First-principles data

Al5ScN6 [P-4m2, no. 115] (-1.6% biaxial strain in the (110) plane) was studied in evGW@r2SCAN (remark: doubtful: the result may have an error that comes from the set-up or the analysis), where its calculated band gap equals 4.44 eV.
Within HSE06, zinc blende aluminum antimonide (+0.75% shear strain between [110] and [001]) is found to have a mean distance to the nearest neighbour of 2.667 Å, a shortest distance from Al to its first shell of neighbours of 2.667 Å and a longest distance from Al to its first shell of neighbours of 2.675 Å.
Within GGA-PBEsol, Hf3N4 [Fd-3m] is found to have a lowest optical phonon at the zone centre (negative if imaginary) of 66.93 cm⁻¹, a mean lattice thermal conductivity at 300 K of 13.21 W/(m K) and a mean lattice thermal conductivity at 300 K with a single isotope of each element of 13.27 W/(m K).
BiIn3Te4 [I4/mmm, no. 139] was studied in r²SCAN, where its lowest optical phonon at the zone centre (negative if imaginary) equals 35.28 cm⁻¹.
GaB2P3 [Imm2, no. 44] was studied in GGA-PBEsol (remark: doubtful), where its mean electronic relative permittivity equals 10.67, its mean lattice thermal conductivity at 300 K equals 85.30 W/(m K), its mean lattice thermal conductivity at 300 K with a single isotope of each element equals 90.60 W/(m K) and its long-wavelength refractive index (mean over directions) equals 3.267.
Within WC, Ag2MgSiS4 [I-4, no. 82] is found to have an energy of formation of -0.67 eV/atom.
W2TiCN2 [Cm, no. 8] was studied in GGA-PBEsol (remark: doubtful), where its electron-phonon coupling constant λ equals 0.074 and its electrons' mean free path at 300 K equals 33.62 nm.
Within HISS, Ag2BaSiSe4 [I-42m, no. 121] is found to have a lowest optical phonon at the zone centre (negative if imaginary) of 23.90 cm⁻¹.